Calculated properties

| Compound | Space group | Case | Functional | Remark | N↑ − N↓ in the atom's Voronoi cell [electrons] |
|---|---|---|---|---|---|
| 4H-SiC | - | pair made of a fluorine-on-carbon substitution and a germanium-on-silicon substitution, 4H polytype, charge 0, spin 1/2, on the hexagonal site of Si and the quasi-cubic site of C, about C1 symmetry, nucleus: Si with 3 C at 1.83 to 1.85 Å and 1 Si at 2.65 Å, with the most spin | r2SCAN on HSE06 geometries | - | 0.368 |
| monoclinic HfO2 | P21/c | C on O's site next to Sc on Hf's site, charge +1, spin 1, on the O site with 3 Hf at a mean 2.08 Å, about C1 symmetry, nucleus: Hf with 7 O at 2.03 to 2.32 Å, 3.16 Å from the atom with the most spin | r2SCAN on HSE06 geometries | the ground state is unsure | 0.022 |